Calculated properties

At the HSE06+D3 level, monoclinic Ag2SeS3Ta2O14 (Pm, No. 6) shows an energy of mixing from AgSe2TaO7 and AgS2TaO7 in the Cmcm structure of 0.707 meV/atom.